Calculated properties

compound; space group; method; result
KSbF4; P4/nmm; r2SCAN+rVV10; "calculated density 3.72 g cm⁻³; E_hull (compound itself excluded from the hull) 304 meV per atom; cohesive energy per atom 3.68 eV per atom"
orthorhombic CsBiO2; Pma2, no. 28; DD-r2SCANH with spin-orbit coupling; calculated energy band gap 3.6 eV